Calculated properties

r2SCAN+rVV10 predicts that Cu(111) bonded to RuO2(101) (rutile type) has a work of separation of 1.99 J/m2, a W_adh (upper limit 2 × metal surface energy) of 1.99 J/m2, a Young–Dupré contact angle of 86 degrees and an interfacial spacing d of 1.62 Å.
HSE06 + SOC predicts that Al0.75Ga0.25As0.5625P0.4375/InAlP (In fraction 0.75), (001) orientation, at the in-plane lattice constant of GaAs has a ΔE_c (second layer relative to the first layer) of 0.138 eV, a ΔE_v (first layer relative to the second layer) of -0.031 eV, a theoretical band gap of the first layer of 1.896 eV and a theoretical band gap of the second layer of 2.002 eV.